Calculated properties

Calculations on TiRu4SiGe2 [Pmmm, no. 47] with DFT (PBEsol) yield an elastic Debye temperature of 448.4 K. With DFT (r2SCAN), we obtain for CdHg6SeTe2S4 [Cm, no. 8] an elastic Debye temperature of 146.5 K.